SrCoO6Cl (space group P312) was studied in mTASK (remark: doubtful), where its harmonic mean of the directional hole effective masses equals 6.056 mₑ.

Within HSE, Hf₃Pt₃Ge₂C (space group I-4m2, #119) (remark: doubtful: the gap is so narrow that the bands may be inverted) is found to have a harmonic mean of the directional hole effective masses of 0.183 mₑ.